* (010) VPtNi surface (Imm2), d_slab = 7.3 Å: PW91 WF 4.3 eV